Calculated properties

Al₂F₂O₄Si (P4₂/mnm) / r2SCAN / net magnetic moment: 0.0 μB per atom
tantalum oxytribromide (C2/m) / r2SCAN+rVV10 / net magnetic moment: 0.0 μB per atom
Co₂MnSc (Fm3̄m) / r2SCAN / net magnetic moment: 1.1 μB per atom
lithium carbide (P6₃/mmc) / r2SCAN+rVV10 / net magnetic moment: 0.0 μB per atom
CoHf₃O₁₆TaTi₃ (P1) / r2SCAN+rVV10 / net magnetic moment: 0.0 μB per atom
WB2P4 (P63/mmc) / HSE06 / net magnetic moment: 0.0 μB per atom
As₃Sc₄Te (Cmmm) / r2SCAN+rVV10 / net magnetic moment: 0.0 μB per atom
Ag₂BInSe₄ (I4̄) / r2SCAN / net magnetic moment: 0.0 μB per atom